Calculated properties

When Sn3AlNi12 (P4/mmm) is calculated with r²SCAN+SOC, the magnetic anisotropy constant is 0.024 MJ/m³ and the magnetic anisotropy energy is 0.0059 meV per magnetic atom.

We ran r²SCAN+SOC on Pd9MnV2 (P4/mmm) and found that its magnetic anisotropy constant is 0.084 MJ/m³ and its magnetic anisotropy energy is 0.031 meV per magnetic atom.

We ran r²SCAN+SOC on Co4LaGe4 (I4/m) and found that its magnetic anisotropy constant is 0.24 MJ/m³ and its magnetic anisotropy energy is 0.053 meV per magnetic atom.

When NiCo2Fe (I-4m2) is calculated with r²SCAN+SOC, the magnetic anisotropy constant is 0.74 MJ/m³, the magnetic anisotropy energy is 0.051 meV per magnetic atom, the magnetic anisotropy field is 1.0 T, the magnetic hardness parameter is 0.52 and the bound on the energy product is 687 kJ/m³.